Relaxed structures from a DFT study of one H2O molecule in amorphous MgAl2O4

They can include metastable forms, forms that only their symmetry keeps from distorting, and reference structures, such as a clean host or a free molecule. Many lattices were held, and may come from another functional. Learned potentials proposed many of the starting structures, and made any amorphous part.

A cell of the film with one added H2O (30 Al, 2 H, 15 Mg and 61 O atoms), relaxed in r2SCAN+rVV10:
108
Lattice="10.4518 0.0204 -0.0402 0.0217 10.2673 0.183 -0.0397 0.1806 10.4863" pbc="T T T"
O 2.314 0.38 0.169
O 7.156 3.292 0.303
O 1.295 7.896 0.381
Mg 5.037 9.565 0.444
Al 6.545 4.982 0.501
O 3.924 7.98 0.517
H 1.027 2.904 0.6
Mg 9.904 6.537 0.604
O 8.519 8.093 0.667
Al 0.876 9.593 0.711
Al 8.321 9.951 0.705
O 0.395 2.231 0.982
Al 8.924 2.914 1.004
O 6.457 6.716 0.976
Mg 5.55 2.537 1.249
O 9.46 4.65 1.177
O 3.579 2.899 1.402
O 8.465 1.172 1.535
Al 2.574 4.326 1.537
Al 3.062 1.21 1.579
Al 2.606 7.594 1.615
O 4.65 0.582 1.733
O 6.671 9.444 1.685
H 0.797 1.846 1.799
O 3.245 5.93 1.933
O 5.904 4.534 2.189
Al 6.99 7.785 2.272
O 0.172 9.361 2.321
O 0.243 6.435 2.465
Al 4.864 5.852 2.738
Al 5.974 0.286 2.884
Al 10.18 4.742 2.86
O 1.978 1.177 2.953
O 9.369 3.008 3.032
O 1.549 4.084 2.998
O 2.593 8.658 3.007
O 6.321 2.101 3.07
Al 10.041 7.888 3.127
O 5.469 7.403 3.299
Al 8.541 1.364 3.406
O 8.329 7.614 3.398
Al 1.237 9.835 3.838
Al 5.809 3.601 3.936
O 4.284 4.691 4.002
Mg 0.721 2.391 4.148
O 7.462 10.189 4.052
O 10.136 0.688 4.174
Mg 4.094 8.54 4.286
Al 2.614 4.476 4.433
O 4.951 10.266 4.516
O 0.406 8.333 4.647
Mg 3.499 1.333 4.736
O 10.12 4.856 4.678
O 6.96 4.589 4.814
Mg 7.738 8.503 5.019
O 8.108 1.919 5.212
O 2.403 2.961 5.32
Mg 6.39 1.004 5.367
O 5.087 2.534 5.395
Mg 8.665 3.773 5.424
O 2.199 10.202 5.359
O 2.158 5.806 5.462
Al 9.489 1.023 5.891
O 0.088 2.42 6.103
Al 0.528 5.487 6.081
Al 6.661 5.609 6.203
O 6.692 7.343 6.175
O 3.878 8.139 6.249
Al 10.418 8.382 6.275
O 9.006 9.435 6.316
O 9.908 6.766 6.643
Mg 3.543 6.311 6.74
Al 2.679 9.342 6.781
O 5.076 5.064 6.877
Al 1.585 2.868 6.989
Al 4.926 3.305 6.978
O 8.087 4.977 7.178
Mg 5.54 8.522 7.253
O 6.504 10.259 7.301
O 1.022 4.49 7.484
O 1.236 8.622 7.482
O 9.137 0.963 7.671
O 6.277 2.684 7.936
O 3.406 2.981 7.916
O 3.496 10.35 7.888
Al 8.155 9.777 8
Al 8.824 6.417 8.091
O 1.32 1.8 8.478
O 8.26 8.089 8.473
Al 6.093 1.061 8.563
O 3.131 6.53 8.677
Mg 7.625 3.834 8.824
Al 3.029 1.227 8.94
Al 10.104 1.531 8.988
Mg 1.387 7.398 9.01
Mg 3.306 4.561 9.187
O 10.228 6.325 9.204
O 5.695 8.029 9.158
Mg 0.256 4.459 9.323
O 9.364 3.051 9.522
O 4.723 1.16 9.647
O 7.621 5.833 9.552
O 7.358 10.43 9.652
Al 4.447 6.974 9.837
Al 7.279 7.582 9.927
O 4.901 5.255 10.124
O 9.938 10.419 10.258
O 1.798 4.447 10.457

A cell of the film with one added H2O (30 Al, 2 H, 15 Mg and 61 O atoms), relaxed in r2SCAN+rVV10:
108
Lattice="10.5598 -0.0863 -0.0807 -0.0863 10.4013 -0.0627 -0.0807 -0.0627 10.5396" pbc="T T T"
Al 0.308 9.249 0.005
O 5.935 5.759 0.076
O 10.499 3.294 0.381
O 1.918 8.73 0.556
Mg 2.727 0.177 0.745
Al 8.973 4.06 0.887
O 0.655 6.111 0.94
O 7.475 3.153 0.953
O 2.651 2.398 1.166
H 9.153 7.307 1.196
Al 1.926 7.227 1.387
O 5.731 8.695 1.413
O 10.038 9.518 1.467
Al 9.505 0.756 1.574
Al 1.03 2.993 1.748
Mg 5.386 6.759 1.665
O 3.422 6.383 1.78
O 9.065 6.93 2.089
O 5.523 1.443 2.264
Al 7.008 2.315 2.4
Al 5.312 10.101 2.383
O 0.269 1.645 2.538
O 9.435 4.415 2.529
O 3.494 10.248 2.474
O 8.121 0.918 2.683
Al 0.061 5.812 2.67
H 8.64 7.638 2.677
O 1.574 4.325 2.784
Mg 3.808 2.134 2.889
Al 3.196 5.047 2.883
O 4.573 4.012 3.005
O 1.093 7.429 3.019
Mg 10.386 8.969 3.335
O 6.068 6.372 3.469
O 7.119 3.398 3.806
O 8.393 8.516 3.87
O 6.112 9.752 3.89
Al 5.913 4.653 3.98
Al 3.002 9.66 4.078
Al 7.847 10.292 4.105
Mg 8.92 4.226 4.408
O 1.31 9.923 4.406
Mg 0.566 1.397 4.507
O 2.508 2.437 4.536
Al 7.136 7.41 4.503
O 3.316 8.018 4.54
O 2.909 5.493 4.574
O 0.297 5.633 4.583
Al 1.844 6.936 4.564
O 9.531 0.241 4.949
Al 1.539 4.106 4.993
O 4.117 0.277 5.184
O 8.111 6.067 5.218
O -0.05 3.163 5.312
Mg 4.548 6.806 5.515
O 5.663 4.985 5.717
Al 5.601 9.835 5.732
O 6.073 8.06 5.782
O 7.229 0.486 5.863
Al 3.279 1.66 5.991
Mg 9.796 6.784 6.125
O 1.158 7.459 6.069
O 8.118 3.707 6.418
Mg 0.993 9.437 6.366
Mg 6.659 2.325 6.591
Al 8.893 -0.015 6.681
O 2.245 4.032 6.658
Al 7.283 5.31 6.726
Al 9.705 3.002 6.829
O 9.626 8.734 6.77
O 1.95 0.847 6.871
O 4.62 2.396 6.922
Mg 4.204 4.391 7.025
O 3.738 6.439 7.297
O 9.623 1.39 7.505
Al 2.121 7.111 7.511
O 5.027 10.124 7.467
O 8.379 6.465 7.759
O 2.265 8.829 7.892
O 7.983 9.836 8.146
O 10.395 3.802 8.195
O 6.262 5.06 8.246
Al 1.588 4.286 8.283
Al 8.646 8.207 8.346
O 1.138 6.042 8.4
Al 3.866 9.213 8.421
O 6.836 1.999 8.527
Al 1.989 0.808 8.609
Al 5.173 1.182 8.825
O 1.875 2.522 9.037
Mg 4.449 6.092 9.222
Al 7.678 0.679 9.348
O 3.526 0.33 9.399
Mg 10.337 2.048 9.366
O 3.112 4.637 9.358
Al 7.233 6.07 9.463
O 9.961 7.948 9.503
O 4.554 8.048 9.482
Mg 10.265 5.94 9.593
O 7.322 7.823 9.638
O 0.875 0.303 9.871
O 4.754 2.549 9.89
Mg 6.327 3.64 9.91
O 6.152 0.069 10.025
Al 3.159 3.069 10.151
O 8.545 5.169 10.187
Al 5.977 8.748 10.244
O 8.944 1.016 10.461

A cell of the film with one added H2O (30 Al, 2 H, 15 Mg and 61 O atoms), relaxed in r2SCAN+rVV10:
108
Lattice="10.2582 -0.2571 -0.1185 -0.2601 10.8753 0.1505 -0.1192 0.1544 10.2753" pbc="T T T"
O 5.382 2.844 0.088
O 8.188 1.334 0.276
O 7.625 4.321 0.258
Al 5.845 4.538 0.424
Al 7.188 -0.07 0.516
Mg 0.482 7.131 0.491
O 0.956 1.256 0.613
O 2.547 6.89 0.68
Mg 0.906 3.264 1.144
Al 3.793 10.582 1.13
O 3.278 1.274 1.205
Al 8.048 2.808 1.208
O 5.537 8.158 1.165
Mg 9.622 10.084 1.181
O 5.665 0.3 1.329
O 2.65 4.289 1.295
Al 5.181 2.015 1.637
O 0.191 8.661 1.719
O 3.067 9.182 1.758
O 7.767 9.777 1.78
O 5.439 5.253 1.926
O 9.521 3.162 2.031
O 10.006 5.894 1.986
Mg 3.772 7.381 2.208
O 6.744 2.627 2.344
Al 1.736 1.067 2.372
Al 6.691 8.606 2.443
O 7.695 7.169 2.697
Al 9.468 7.425 2.678
O 0.205 0.266 2.837
Al 3.111 3.76 2.926
O 1.654 2.725 3.04
Al 9.598 4.586 3.029
O 4.288 2.446 3.093
Al 6.653 5.713 3.091
Mg 1.714 9.036 3.243
O 2.667 0.053 3.567
O 7.91 4.6 3.621
O 2.684 7.338 3.89
Al 9.518 0.325 4.112
O 7.91 1.14 4.13
Al 7.258 2.86 4.128
O 6.17 9.09 4.08
Al 3.864 1.117 4.21
O 5.578 6.456 4.213
O -0.103 8.125 4.344
O 3.197 4.442 4.598
O 0.302 4.974 4.602
O 5.356 0.523 4.849
Mg 1.386 3.255 5.001
O 5.846 3.4 4.994
Al 6.755 10.579 4.985
Mg 3.845 6.292 5.133
Mg 1.162 6.803 5.067
O 8.468 9.85 5.052
Al 6.236 7.714 5.232
O 0.258 1.517 5.364
O 3.036 2.022 5.526
O 8.285 3.143 5.718
Al 4.279 3.369 5.758
Al 9.351 8.46 5.799
O 7.768 7.309 5.928
Mg 9.214 4.911 5.969
Mg 1.9 0.397 6.367
Al 9.469 2.061 6.394
O 4.902 7.634 6.363
Al 5.13 0.43 6.648
O 0.524 9.655 6.598
O -0.201 6.881 6.739
Mg 6.645 3.752 6.769
O 2.394 7.246 6.772
O 6.444 10.409 6.819
O 0.437 3.595 6.935
O 3.444 10.249 6.85
O 4.643 4.634 7.004
Al 3.587 8.536 7.137
O 5.01 2.079 7.234
O 8.683 1.06 7.602
O 7.925 5.142 7.56
O 8.7 8.778 7.635
Al 8.199 6.986 7.793
Mg 5.039 6.346 7.959
Al 1.049 7.009 7.969
H 7.708 2.041 8.123
Al 7.722 10.233 8.143
O 1.173 0.657 8.295
Al 0.087 9.854 8.359
O 7.254 2.892 8.479
Al 1.146 3.893 8.481
Mg 4.319 3.322 8.612
O 1.738 5.526 8.821
O 6.665 7.222 8.78
O 4.154 8.177 8.823
O 2.461 2.889 9.047
O 1.031 8.451 9.04
H 6.647 2.62 9.201
Al 8.638 4.711 9.168
O 9.424 6.319 9.178
Mg 9.696 1.288 9.324
O 9.984 3.462 9.451
O 6.443 10.05 9.454
O 9.124 10.207 9.514
O 4.497 5.319 9.578
Al 2.244 1.196 9.67
Al 5.726 8.41 9.673
O 3.119 10.687 9.743
Mg 2.679 8.772 10.052
Al 2.876 5.553 10.254

A cell of the film with one added H2O (30 Al, 2 H, 15 Mg and 61 O atoms), relaxed in r2SCAN+rVV10:
108
Lattice="10.2582 -0.2571 -0.1185 -0.2601 10.8753 0.1505 -0.1192 0.1544 10.2753" pbc="T T T"
O 7.565 4.221 0.14
O 8.133 1.374 0.16
O 5.237 2.889 0.161
O 7.909 7.918 0.236
Al 5.8 4.534 0.38
Al 7.124 -0.015 0.454
Mg 0.536 7.166 0.523
O 0.905 1.242 0.623
O 2.564 6.92 0.672
Mg 0.86 3.225 1.127
Al 3.769 10.611 1.122
Al 7.981 2.78 1.164
O 5.46 8.22 1.187
Mg 9.622 10.15 1.248
O 5.622 0.341 1.308
O 3.231 1.277 1.272
O 2.562 4.309 1.259
Al 5.135 2.041 1.669
O 0.154 8.681 1.748
O 2.957 9.267 1.764
O 7.722 9.948 1.829
O 5.503 5.294 1.883
O 9.464 3.161 1.981
O 9.965 5.898 1.974
Mg 3.74 7.505 2.184
Al 1.788 1.079 2.445
O 6.726 2.598 2.353
Al 6.71 8.649 2.392
Al 9.433 7.427 2.685
O 7.669 7.207 2.817
O 0.301 0.203 2.905
Al 3.046 3.813 2.876
Al 9.57 4.569 3.006
O 4.252 2.531 3.129
O 1.617 2.753 3.063
Al 6.649 5.724 3.109
Mg 1.638 9.122 3.277
O 7.897 4.585 3.616
O 2.699 0.141 3.731
O 2.624 7.429 3.845
Al 9.546 0.298 4.13
O 7.949 1.113 4.1
Al 7.276 2.835 4.113
O 6.16 9.088 4.056
Al 3.924 1.215 4.313
O 5.564 6.413 4.253
O -0.124 8.093 4.362
O 3.168 4.614 4.492
O 0.286 4.949 4.58
O 5.424 0.606 4.904
Al 6.766 10.562 4.946
Mg 1.369 3.245 5.029
O 5.876 3.387 5.019
Mg 1.137 6.763 5.002
O 8.483 9.818 5.039
Mg 3.802 6.502 5.07
Al 6.276 7.705 5.205
O 0.304 1.478 5.385
O 3.161 2.19 5.627
Al 4.263 3.647 5.562
O 8.311 3.063 5.685
Al 9.347 8.44 5.801
O 7.802 7.225 5.904
Mg 9.231 4.812 5.989
O 4.921 7.684 6.316
Mg 1.916 0.356 6.362
Al 9.481 1.999 6.418
O 0.541 9.597 6.607
Al 5.261 0.45 6.724
O 2.468 7.299 6.732
Mg 6.679 3.445 6.83
O -0.192 6.793 6.806
O 6.467 10.291 6.753
O 0.44 3.571 6.926
O 3.507 10.33 6.885
O 4.585 4.551 7.03
Al 3.688 8.61 7.16
O 5.487 1.97 7.543
O 8.698 0.995 7.583
O 7.969 4.886 7.62
O 8.687 8.741 7.638
Al 8.174 6.894 7.718
Mg 4.94 6.31 7.899
Al 1.155 7.048 7.904
Al 7.69 10.243 8.082
O 1.134 0.619 8.294
Al 0.072 9.819 8.361
Al 1.166 3.889 8.463
Mg 4.357 3.189 8.605
O 6.594 7.071 8.578
O 1.715 5.548 8.804
O 4.228 8.196 8.827
O 2.454 2.851 9.018
O 1.043 8.424 9.042
Al 8.702 4.725 9.229
Mg 9.632 1.259 9.296
O 9.279 6.375 9.28
O 10.005 3.469 9.444
O 6.441 10.046 9.41
O 4.463 5.353 9.561
O 9.125 10.127 9.566
Al 2.181 1.184 9.672
Al 5.908 8.306 9.704
O 3.096 10.726 9.74
Mg 2.737 8.792 10.018
H 8.222 7.254 10.139
H 8.344 8.829 10.134
Al 2.864 5.573 10.241

A cell of the film with one added H2O (30 Al, 2 H, 15 Mg and 61 O atoms), relaxed in r2SCAN+rVV10:
108
Lattice="10.2582 -0.2571 -0.1185 -0.2601 10.8753 0.1505 -0.1192 0.1544 10.2753" pbc="T T T"
O 5.229 2.918 0.139
O 7.606 4.186 0.108
O 8.164 1.35 0.179
Al 5.843 4.545 0.331
Al 7.212 -0.084 0.447
Mg 0.244 7.236 0.373
O 2.176 6.94 0.459
O 0.952 1.178 0.639
O 5.674 8.301 1.033
Mg 0.927 3.178 1.115
Al 3.849 10.587 1.055
Al 8.027 2.769 1.162
Mg 9.723 10.062 1.196
O 5.701 0.329 1.275
O 3.297 1.228 1.313
O 2.589 4.347 1.269
Al 5.184 2.031 1.646
O 2.947 9.287 1.603
O 0.172 8.584 1.744
H 4.546 7.55 1.828
O 7.833 9.85 1.788
O 5.731 5.134 1.935
O 9.526 3.137 1.967
H 4.705 6.032 2.142
O -0.166 6.124 2.149
Mg 2.218 7.683 2.249
O 6.771 2.592 2.347
O 4.07 6.836 2.37
Al 6.75 8.631 2.389
Al 1.876 1.003 2.485
O 7.723 7.162 2.649
Al 9.483 7.375 2.726
Al 3.078 3.798 2.858
O 0.395 0.075 2.973
Al 9.692 4.513 3.029
O 4.306 2.55 3.105
O 1.664 2.722 3.056
Al 6.82 5.679 3.156
O 8.035 4.543 3.681
O 2.727 0.255 3.934
Al 9.539 0.319 4.093
O 7.942 1.096 4.056
Al 7.286 2.815 4.12
O 6.188 9.019 4.051
O 2.311 7.774 4.161
O 9.994 7.759 4.33
Al 4.013 1.34 4.382
O 3.266 4.742 4.386
O 5.797 6.256 4.395
Mg 3.897 6.714 4.423
Mg 1.332 9.465 4.355
O 0.355 4.923 4.632
O 5.46 0.581 4.931
Al 6.776 10.531 4.937
Mg 1.387 3.235 5.037
O 5.873 3.354 5.02
O 8.479 9.834 5
O 0.3 1.507 5.339
Mg 1.095 6.747 5.262
Al 6.256 7.682 5.276
O 3.203 2.355 5.649
Al 4.308 3.837 5.559
O 8.289 3.018 5.705
Al 9.252 8.45 5.811
Mg 9.162 4.791 5.956
O 7.771 7.267 5.988
O 4.784 7.634 6.214
Mg 1.997 0.495 6.371
Al 9.491 1.988 6.41
O 0.581 9.693 6.372
Al 5.298 0.336 6.745
O 10.001 6.493 6.714
O 6.504 10.184 6.745
O 3.49 10.3 6.838
Mg 6.652 3.375 6.859
O 0.449 3.528 6.929
O 2.314 7.306 6.871
Al 3.551 8.553 7.077
O 4.708 4.458 7.156
O 8.718 0.977 7.561
O 5.554 1.831 7.578
O 7.917 4.865 7.614
O 8.775 8.78 7.583
Al 8.201 6.898 7.758
Mg 4.934 6.303 7.88
Al 1.033 6.975 8.031
Al 7.749 10.227 8.102
O 1.183 0.639 8.232
Al 0.082 9.891 8.269
Al 1.193 3.828 8.454
Mg 4.378 3.003 8.582
O 6.644 7.189 8.641
O 1.746 5.456 8.764
O 4.157 8.231 8.751
O 2.475 2.805 9.041
O 0.962 8.514 8.951
Al 8.72 4.67 9.181
O 9.337 6.312 9.168
Mg 9.635 1.263 9.3
O 10.02 3.411 9.43
O 6.484 10.042 9.374
O 9.165 10.169 9.512
Al 5.75 8.409 9.554
Al 2.199 1.148 9.667
O 4.487 5.563 9.693
O 3.183 10.782 9.661
Mg 2.653 8.828 9.946
Al 2.816 5.64 10.246

A cell of the film with one added H2O (30 Al, 2 H, 15 Mg and 61 O atoms), relaxed in r2SCAN+rVV10:
108
Lattice="10.2582 -0.2571 -0.1185 -0.2601 10.8753 0.1505 -0.1192 0.1544 10.2753" pbc="T T T"
O 8.082 1.359 0.16
O 5.133 2.879 0.239
O 7.499 4.209 0.201
Al 5.721 4.517 0.426
Mg 0.457 7.129 0.377
Al 7.111 -0.043 0.463
O 0.883 1.233 0.451
O 2.509 6.954 0.555
Mg 9.693 10.14 1.119
Al 7.925 2.742 1.19
Mg 0.876 3.109 1.157
O 5.472 8.24 1.152
Al 3.701 10.6 1.205
O 5.599 0.295 1.309
O 2.5 4.34 1.268
O 3.258 1.198 1.616
O 0.039 8.593 1.615
Al 5.056 2.008 1.745
O 7.765 9.855 1.757
O 5.346 5.292 1.919
O 9.902 5.794 1.892
O 2.955 9.233 1.874
O 9.438 3.05 1.986
Mg 3.697 7.394 2.062
O 6.689 2.507 2.4
Al 6.674 8.669 2.405
O 7.592 7.17 2.646
Al 9.351 7.318 2.564
Al 1.954 1.083 2.82
O 0.486 0.081 2.912
Al 3.025 3.953 2.918
Al 9.512 4.488 2.964
O 1.639 2.801 3.145
Al 6.572 5.71 3.068
Mg 1.442 8.824 3.072
O 4.262 2.705 3.19
O 7.817 4.561 3.543
O 2.435 7.153 3.565
Al 9.629 0.226 4.11
O 8.036 1.084 4.125
Al 7.252 2.814 4.145
O 6.212 9.084 4.113
O 2.822 0.378 4.219
O 5.552 6.483 4.229
O -0.174 7.982 4.231
Al 4.127 1.548 4.547
O 3.154 4.778 4.549
H 4.628 9.245 4.541
O 0.186 4.851 4.551
H 3.206 9.901 4.667
Mg 1.079 6.58 4.856
O 3.725 9.062 4.913
O 5.537 0.652 5.002
Mg 3.737 6.792 4.968
O 8.545 9.739 5.001
Al 6.873 10.562 5.029
Mg 1.379 3.286 5.103
O 5.821 3.358 5.055
O 0.323 1.49 5.341
Al 6.381 7.631 5.263
Al 4.28 3.913 5.633
O 8.262 3.1 5.687
O 3.228 2.459 5.79
Al 9.428 8.32 5.756
O 7.883 7.097 5.941
Mg 9.174 4.864 6.02
Mg 1.991 0.336 6.242
Al 9.456 2.004 6.356
O 5.113 7.628 6.436
O 0.607 9.545 6.476
O 2.6 7.317 6.637
O -0.031 6.771 6.65
O 6.537 10.232 6.799
Al 5.383 0.461 6.854
Mg 6.657 3.481 6.893
O 0.389 3.573 6.927
Al 3.78 8.694 6.972
O 3.593 10.455 7.086
O 4.776 4.571 7.157
O 8.676 1.006 7.521
O 8.742 8.704 7.569
O 5.613 1.958 7.68
O 7.914 4.931 7.678
Al 1.273 7.061 7.771
Al 8.148 6.95 7.875
Mg 4.997 6.351 7.97
O 1.168 0.585 8.084
Al 7.781 10.204 8.135
Al 0.098 9.812 8.235
Al 1.115 3.903 8.459
Mg 4.359 3.135 8.623
O 1.731 5.548 8.723
O 6.635 7.198 8.812
O 4.16 8.267 8.756
O 1.046 8.419 8.919
O 2.425 2.854 8.991
O 9.275 6.385 9.235
Mg 9.538 1.326 9.254
Al 8.655 4.758 9.291
O 6.461 10.028 9.421
O 9.162 10.182 9.438
Al 2.054 1.161 9.487
O 9.965 3.501 9.455
O 4.439 5.4 9.605
Al 5.699 8.426 9.646
Mg 2.665 8.832 9.921
O 2.995 10.777 9.852
Al 2.806 5.565 10.207

A cell of the film with one added H2O (30 Al, 2 H, 15 Mg and 61 O atoms), relaxed in r2SCAN+rVV10:
108
Lattice="10.4466 0.2226 -0.0944 0.2246 10.2154 -0.1457 -0.094 -0.1439 10.696" pbc="T T T"
O 1.654 8.645 0.129
O 5.75 5.442 0.154
Mg 2.845 7.015 0.241
O 0.036 0.718 0.306
Mg 2.395 0.173 0.545
O 10.005 6.012 0.474
Al 5.965 3.76 0.601
O 4.791 7.919 0.738
Al 3.269 3.428 0.826
O 7.558 7.509 1.042
Mg 0.506 4.194 1.061
Al 6.012 6.783 1.185
O 5.678 0.973 1.298
Mg 7.046 9.387 1.257
O 3.097 1.742 1.573
O 9.707 3.221 1.73
Al 9.033 6.857 1.675
Al 9.804 1.46 1.756
O 7.149 3.209 1.833
O 4.701 3.853 1.95
O 8.249 0.628 2.069
Mg 1.304 8.392 2.119
O 2.04 4.077 2.235
O 2.639 6.898 2.181
O 3.002 9.615 2.259
O 9.876 8.174 2.369
Al 4.189 0.556 2.515
Al 6.861 1.621 2.494
Mg 4.207 8.059 2.765
Al 8.471 3.87 2.864
O 8.62 5.637 2.916
O 5.762 6.442 2.923
O 5.637 9.476 2.902
Al 2.486 5.484 3.132
O 0.496 1.083 3.282
Mg 2.111 2.47 3.345
Al 5.21 4.762 3.323
O 6.733 4.471 4.106
Al 7.329 6.239 4.133
O 7.835 7.94 4.143
Al 9.538 8.547 4.103
Mg 2.283 10.061 4.097
O 3.522 1.254 4.173
O 6.307 1.503 4.154
O 8.802 2.753 4.211
O 1.181 5.92 4.207
O 0.884 8.783 4.177
O 3.788 5.072 4.27
Mg 6.939 9.668 4.434
Al 9.814 1.372 4.612
O 3.224 8.245 4.673
O 9.032 10.162 4.863
Al 1.576 7.452 5.099
Al 4.886 1.411 5.315
O 1.819 3.334 5.317
Mg 7.172 3.089 5.411
Al 1.15 4.916 5.642
O 10.141 7.708 5.714
O 5.426 9.954 5.77
O 0.598 0.903 6.018
O 7.595 5.979 5.961
Al 4.359 8.562 5.962
O 5.325 2.874 6.164
O 10.048 5.02 6.245
Mg 4.096 5.296 6.217
O 5.175 7.03 6.155
O 2.164 6.288 6.483
Al 1.658 2.177 6.639
Mg 10.141 9.662 6.617
Al 9.134 6.552 6.681
O 8.325 2.881 6.984
Al 6.6 6.864 7.151
O 3.178 1.55 7.32
O 3.246 8.841 7.295
O 7.96 7.981 7.451
Al 9.583 3.976 7.67
Mg 4.826 2.732 8.045
O 0.869 3.08 7.952
O 3.974 4.528 8.057
Al 2.111 7.292 8.069
O 0.786 8.47 8.051
Al 2.9 0.126 8.317
Al 8.058 1.784 8.329
O 8.83 0.182 8.351
O 9.067 5.639 8.368
O 6.382 1.569 8.748
O 5.953 6.591 8.722
Al 8.118 9.012 8.877
Mg 2.12 4.326 9.046
O 1.383 0.46 9.14
O 1.164 6.054 9.061
O 3.516 7.089 9.131
O 9.322 2.767 9.239
Al 4.543 5.598 9.404
Al 9.999 6.576 9.569
Mg 5.039 8.303 9.564
O 3.953 -0.028 9.735
Al 0.473 1.87 9.71
H 7.364 4.8 9.731
Al 0.423 9.233 9.664
O 9.444 8.277 9.801
O 6.727 9.467 9.878
H 8.251 3.476 9.998
Al 5.453 0.899 10.147
O 7.33 3.882 10.056
O 4.704 2.649 10.28
O 1.528 3.016 10.496
O 3.205 4.916 10.587

A cell of the film with one added H2O (30 Al, 2 H, 15 Mg and 61 O atoms), relaxed in r2SCAN+rVV10:
108
Lattice="10.4466 0.2226 -0.0944 0.2246 10.2154 -0.1457 -0.094 -0.1439 10.696" pbc="T T T"
O 3.391 5.084 -0.07
O 6.061 5.21 -0.011
O 1.641 8.671 0.137
Mg 2.803 7.004 0.23
O 0.029 0.748 0.288
Mg 2.365 0.205 0.542
O 10.04 6.048 0.488
Al 5.801 3.648 0.701
O 4.807 7.704 0.692
Al 3.191 3.43 0.846
O 7.592 7.484 1.001
Mg 0.447 4.195 1.08
Al 6.111 6.627 1.06
Mg 7.077 9.352 1.243
O 5.654 1.014 1.303
O 3.064 1.747 1.599
Al 9.803 1.456 1.75
O 7.152 3.181 1.739
Al 9.061 6.872 1.684
O 9.697 3.208 1.77
O 8.255 0.603 2.047
O 4.638 3.865 2.007
Mg 1.323 8.396 2.119
O 2.009 4.08 2.246
O 2.63 6.892 2.176
O 3.05 9.585 2.229
O 9.9 8.195 2.365
Al 4.2 0.552 2.507
Al 6.882 1.598 2.477
Mg 4.268 7.999 2.688
O 5.825 6.378 2.846
O 5.66 9.447 2.832
Al 8.436 3.863 2.863
O 8.653 5.625 2.898
Al 2.485 5.486 3.137
O 0.51 1.058 3.267
Mg 2.097 2.458 3.359
Al 5.221 4.767 3.362
O 6.295 1.47 4.126
O 6.781 4.415 4.052
Al 7.375 6.235 4.102
O 7.857 7.942 4.066
Al 9.557 8.554 4.096
Mg 2.36 10.009 4.084
O 3.532 1.232 4.171
O 8.789 2.706 4.191
O 1.181 5.925 4.211
O 0.917 8.793 4.183
O 3.795 5.098 4.287
Mg 6.937 9.634 4.4
Al 9.836 1.349 4.594
O 3.272 8.195 4.674
O 9.037 10.157 4.85
Al 1.593 7.455 5.1
Al 4.878 1.361 5.337
O 1.823 3.344 5.319
Mg 7.175 2.994 5.351
Al 1.132 4.919 5.641
O 10.144 7.726 5.706
O 5.442 9.899 5.748
O 7.625 6.005 5.888
O 0.566 0.936 6.044
Al 4.392 8.496 5.995
O 5.369 2.804 6.171
Mg 4.017 5.345 6.244
O 10.047 5.02 6.263
O 5.179 6.953 6.252
O 2.132 6.302 6.492
Al 1.663 2.188 6.646
Mg 10.123 9.683 6.62
Al 9.124 6.579 6.665
O 8.267 2.96 7.032
O 3.193 1.554 7.294
Al 6.6 6.65 7.268
O 3.23 8.861 7.275
H 7.237 4.003 7.546
O 7.935 7.897 7.478
Al 9.62 4.011 7.727
O 0.89 3.092 7.974
O 6.577 4.647 7.965
Mg 4.895 2.875 8.058
O 3.883 4.583 8.071
Al 2.072 7.31 8.074
O 0.759 8.497 8.061
Al 2.889 0.145 8.304
O 8.752 0.193 8.319
Al 8.093 1.833 8.422
O 9.086 5.672 8.365
O 6.429 1.762 8.915
H 6.91 4.865 8.864
O 5.894 6.811 8.863
Al 8.071 8.99 8.86
O 1.374 0.497 9.133
Mg 2.133 4.366 9.075
O 1.156 6.076 9.103
O 3.458 7.118 9.13
O 9.312 2.846 9.255
Al 4.548 5.658 9.404
Al 9.979 6.606 9.583
Mg 4.973 8.353 9.595
O 3.928 -0.009 9.744
Al 0.461 1.922 9.693
Al 0.406 9.256 9.676
O 9.421 8.313 9.806
O 6.702 9.52 9.88
Al 5.433 0.915 10.159
O 4.592 2.628 10.309
O 1.513 3.065 10.511
